Simulation summary

WSi2 (I4/mmm), C migration by the interstitial mechanism, in the slowest direction, along [001] by r2SCAN+rVV10 + harmonic transition-state theory on rescaled r2SCAN geometries and vibrations (remark: not checked against measurements; most of the impurity would be trapped at vacancies, so a measured diffusivity would be lower) => log10 of the diffusion coefficient in m²/s at 100 °C -18.3, log10 of the diffusion coefficient in m²/s at 400 °C -13.0, log10 of the diffusion coefficient in m²/s at 800 °C -10.6, Arrhenius activation energy E_a of diffusion at 400 °C 0.88 eV, log₁₀ of the diffusivity prefactor in m²/s at 400 °C -6.4
TiAl (P4/mmm), Ar migration by the interstitial mechanism, in the fastest direction, within the (001) plane by r2SCAN + harmonic transition-state theory (remark: not checked against measurements; run without spin, though r2SCAN would give the crystal moments; most of the impurity would be trapped at vacancies, so a measured diffusivity would be lower; reaching this path from the most stable site may cost more) => log10 of the diffusion coefficient in m²/s at 100 °C -22.3, log10 of the diffusion coefficient in m²/s at 400 °C -15.2, log10 of the diffusion coefficient in m²/s at 800 °C -11.8, Arrhenius activation energy E_a of diffusion at 400 °C 1.20 eV, log₁₀ of the diffusivity prefactor in m²/s at 400 °C -6.2
Hf (P63/mmc), C_i migration, in the fastest direction, nearly isotropic by PBEsol + harmonic transition-state theory on rescaled r2SCAN geometries and vibrations (remark: the same calculation in r2SCAN missed its lab check on diffusivities) => log10 of the diffusion coefficient in m²/s at 100 °C -41.8, log10 of the diffusion coefficient in m²/s at 400 °C -25.7, log10 of the diffusion coefficient in m²/s at 800 °C -18.2, Arrhenius activation energy E_a of diffusion at 400 °C 2.68 eV, log₁₀ of the diffusivity prefactor in m²/s at 400 °C -5.6
NbAl3 intermetallic (I4/mmm), B_i migration, in the slowest direction, nearly isotropic by PBEsol + harmonic transition-state theory on rescaled r2SCAN geometries and vibrations (remark: not checked against measurements) => log10 of the diffusion coefficient in m²/s at 100 °C -36.7, log10 of the diffusion coefficient in m²/s at 400 °C -22.5, log10 of the diffusion coefficient in m²/s at 800 °C -16.0, Arrhenius activation energy E_a of diffusion at 400 °C 2.36 eV, log₁₀ of the diffusivity prefactor in m²/s at 400 °C -4.9
VSi2 (vanadium silicide) (P6222), Br_i migration, at rest Br takes a site of Si and pushes that atom out, in the slowest direction, along [001] by PBEsol + harmonic transition-state theory on rescaled r2SCAN geometries and vibrations (remark: not checked against measurements; the lowest interstitial has a host atom off its site, which may take a high barrier to reach; in the undisturbed crystal it would dissolve less, bind to vacancies much more strongly and perhaps move faster; the small cell strains the saddle, raising its energy; most of the impurity would be trapped at vacancies, so a measured diffusivity would be lower) => log10 of the diffusion coefficient in m²/s at 100 °C -29.2, log10 of the diffusion coefficient in m²/s at 400 °C -19.5, log10 of the diffusion coefficient in m²/s at 800 °C -15.0, Arrhenius activation energy E_a of diffusion at 400 °C 1.60 eV, log₁₀ of the diffusivity prefactor in m²/s at 400 °C -7.5
V2N (P-31m), O migration by the interstitial mechanism, in the slowest direction, along [001] by PBEsol + harmonic transition-state theory on rescaled r2SCAN geometries and vibrations (remark: not checked against measurements; one saddle of the network is mostly a move of host atoms, with an assumed prefactor) => log10 of the diffusion coefficient in m²/s at 100 °C -43.1, log10 of the diffusion coefficient in m²/s at 400 °C -26.7, log10 of the diffusion coefficient in m²/s at 800 °C -19.2, Arrhenius activation energy E_a of diffusion at 400 °C 2.71 eV, log₁₀ of the diffusivity prefactor in m²/s at 400 °C -6.4
TiSi2 (Cmcm), I migration by the interstitial mechanism, at rest I takes a site of Si and pushes that atom out, in the fastest direction, along [001] by PBEsol + harmonic transition-state theory on rescaled r2SCAN geometries and vibrations (remark: not checked against measurements; the lowest interstitial has a host atom off its site, which may take a high barrier to reach; the small cell strains the interstitial, raising its energy; the small cell strains the saddle, raising its energy; a lower path may have been missed; most of the impurity would be trapped at vacancies, so a measured diffusivity would be lower; reaching this path from the most stable site may cost more) => log10 of the diffusion coefficient in m²/s at 100 °C -38.5, log10 of the diffusion coefficient in m²/s at 400 °C -24.4, log10 of the diffusion coefficient in m²/s at 800 °C -17.9, Arrhenius activation energy E_a of diffusion at 400 °C 2.34 eV, log₁₀ of the diffusivity prefactor in m²/s at 400 °C -6.9
Ta4N3 (tantalum nitride) (I4/mmm), C_i migration, on the way C takes a site of N and pushes that atom out, in the slowest direction, along [001] by r2SCAN + harmonic transition-state theory (remark: not checked against measurements; a lower path may have been missed) => log10 of the diffusion coefficient in m²/s at 100 °C -66.8, log10 of the diffusion coefficient in m²/s at 400 °C -39.1, log10 of the diffusion coefficient in m²/s at 800 °C -26.2, Arrhenius activation energy E_a of diffusion at 400 °C 4.61 eV, log₁₀ of the diffusivity prefactor in m²/s at 400 °C -4.6
Mo2C (molybdenum carbide) (Pbcn), Cl_i migration, in the fastest direction, along [001] by r2SCAN + harmonic transition-state theory (remark: not checked against measurements; the lowest interstitial has a host atom off its site, which may take a high barrier to reach; in the undisturbed crystal it would dissolve less, bind to vacancies more strongly and perhaps move faster; the small cell strains the saddle, raising its energy; one saddle of the network is mostly a move of host atoms, with an assumed prefactor; most of the impurity would be trapped at vacancies, so a measured diffusivity would be lower; reaching this path from the most stable site may cost more) => log10 of the diffusion coefficient in m²/s at 100 °C -15.4, log10 of the diffusion coefficient in m²/s at 400 °C -11.6, log10 of the diffusion coefficient in m²/s at 800 °C -9.9, Arrhenius activation energy E_a of diffusion at 400 °C 0.63 eV, log₁₀ of the diffusivity prefactor in m²/s at 400 °C -6.9
added carbon atom in amorphous W4N, mean over cells, no tunneling by PBEsol + harmonic transition-state theory on rescaled r2SCAN geometries and vibrations (remark: not checked against measurements; the glass itself settled at a site, which makes this unsure; a cell of the glass isn't fully settled; the settled glass's own saddles weren't calculated, which makes the barrier unsure; a most stable site has a host atom moved to another place, and a lower one may have been missed; for H in metallic glasses such barriers are mostly above the measured ones; a learned potential made the glass; may be off by several orders of magnitude) => log10 of the diffusion coefficient in m²/s at 25 °C -48.3, log10 of the diffusion coefficient in m²/s at 100 °C -39.9, log10 of the diffusion coefficient in m²/s at 400 °C -25.0
IrO2 (iridium oxide) (P42/mnm), C_i migration, at rest C takes a site of O and pushes that atom out, in the fastest direction, along [001] by RPBE + harmonic transition-state theory on rescaled r2SCAN geometries and vibrations (remark: not checked against measurements; most of the impurity would be trapped at vacancies, so a measured diffusivity would be lower) => log10 of the diffusion coefficient in m²/s at 100 °C -31.5, log10 of the diffusion coefficient in m²/s at 400 °C -20.3, log10 of the diffusion coefficient in m²/s at 800 °C -15.3, Arrhenius activation energy E_a of diffusion at 400 °C 1.84 eV, log₁₀ of the diffusivity prefactor in m²/s at 400 °C -6.5
TiB2 (titanium boride) (P6/mmm), C_i migration, in the slowest direction, along [001] by r2SCAN + harmonic transition-state theory (remark: not checked against measurements; one hop wasn't confirmed by a DFT saddle, so a barrier may be higher; most of the impurity would be trapped at vacancies, so a measured diffusivity would be lower; reaching this path from the most stable site may cost more) => log10 of the diffusion coefficient in m²/s at 100 °C -14.6, log10 of the diffusion coefficient in m²/s at 400 °C -10.8, log10 of the diffusion coefficient in m²/s at 800 °C -9.1, Arrhenius activation energy E_a of diffusion at 400 °C 0.63 eV, log₁₀ of the diffusivity prefactor in m²/s at 400 °C -6.1